DFT results

In3P2As (I-4m2), (100) facet, 6.4 Å thick by PBEsol+D3 → conduction band minimum below the vacuum level 4.48 eV
Ag3LiCl4 (C2/m) by PBE → mean atomic volume 21.0 Å³ per atom
orthorhombic copper(II) sulphide, (001) facet, 5.5 Å thick by PET-OMat-S (machine-learned potential) → E_surf 0.66 J m⁻²
wurtzite zinc telluride, (10-10) facet, 3.7 Å thick by PBEsol → average nearest-neighbor distance ⟨d_NN⟩ 2.564 angstrom, slab thickness between the outermost nuclei 1.871 angstrom, shortest nearest-neighbor distance 2.564 angstrom
TiSnS3Se (P3m1), neutral O interstitial, under +1.6% of biaxial strain in the (0001) plane, 24-atom cell, from the pure elements by MACE-MPA-0+D3(BJ) (machine-learned potential) (remark: doubtful: the cells may differ in a second way, such as a distortion that only some of them made, so their differences needn't come from the stated change) → energy of formation -1.58 eV
ordered As2S1.5Se1.5, neutral S-site vacancy (site 2 of 3) in a sheet, 30 atoms/cell by PBE → calculated widest DOS gap near the Fermi level E_F 0.663 eV, calculated energy gap between occupied and unoccupied states 0.663 eV
VSeTe (P-3m1), 2D sheet, 2 monolayers by LDA → WF 5.08 eV
wurtzite CdSe (P63mc), neutral Se vacancy, 36-atom cell, Cd-rich by PBEsol → energy of formation 1.51 eV
ZrTaSe4, sheet by PBEsol (remark: doubtful) → density of states within about 0.4 eV of the Fermi energy 0.417 states/eV per atom
CdTl2GeTe4 (I-42m), (100) facet, 8.3 Å thick by r2SCAN → VBM depth below vacuum 5.58 eV
metacinnabar (mercury(II) sulfide), (110) facet, 8.3 Å thick by PW91 (remark: doubtful: it includes the strain energy of another functional's geometry) → E_surf 0.17 J m⁻²
ordered Sn0.5Ge0.25Si0.25O2 (Pm), Al-for-Sn substitution (site 2 of 2), dopant: Al, 25% by vdW-DF-cx (remark: doubtful) → M_tot per cell 0.114 Bohr magnetons, largest local magnetic moment (spin contribution) 0.041 Bohr magnetons
WC-type NbN (P-6m2), (11-20) surface, 7.3 Å film by optB88-vdW → WF 4.40 eV; vs experiment: NbN (phase not stated): work function = 3.92 eV
γ-trigermanium tetranitride, Sb-for-Ge substitution (4-fold site), site fraction 1/12 by PBE (remark: doubtful) → substitution energy 2.59 eV
W3NbS5Se3 (Cm), neutral W-site vacancy (next to 5 S and 1 Se), 24 atoms/cell by rev-vdW-DF2 (remark: doubtful) → density of states within about 0.4 eV of the Fermi energy 0.444 states/eV per atom
AlGaNAs (P3m1), neutral Ga-site vacancy, 36 atoms/cell by PBE → average displacement of first-nearest-neighbor atoms away from the defect site 0.525 angstrom, maximum host-atom displacement Δr_max 0.528 angstrom